Calculated properties

- MoCp2H2/O2 thermal ALD process for Mo on Mo(111), doses: 10 Pa for 2 s then 100 Pa for 10 s, with 5 s purges: a mean-field microkinetic model on r²SCAN+rVV10//rev-vdW-DF2 (worse than guessing on published processes) (remark: this model missed its lab check; the growth of metal is probably false, as such processes give oxides; the precursor already loosens a ligand as it lands; the model has no sink for the precursor's carbon, so any that stays limits growth; saturation is unsure, as dense layers rebuild the surface; self-limited growth) net Mo growth per cycle at 400 °C 2.3 atoms/nm²
- thermal (non-plasma) ALD of MoSi2 on the Mo/Si-terminated tetragonal MoSi2(110) surface, Mo(CO)6 first, then SiH4, then H2, doses: 10 Pa for 2 s then 100 Pa for 10 s then 100 Pa for 10 s, with 5 s purges: a mean-field microkinetic model on r²SCAN+rVV10//rev-vdW-DF2 (worse than guessing on published processes) (remark: this model missed its lab check; growth from the precursor alone may be false; the model has no sink for the precursor's carbon, so any that stays limits growth; unlimited, CVD-like growth from an endless supply of gas, with solid C favoured) net Mo growth per cycle at 300 °C 1.5 atoms/nm², net Si growth per cycle at 300 °C 3.0 atoms/nm²